Simulation summary

O atom loss from gaseous O3 to form O2, parent molecule: ozone / r2SCAN-D4//ωB97X-D3(BJ) (remark: not checked against measurements) / BDE(0 K): 0.89 eV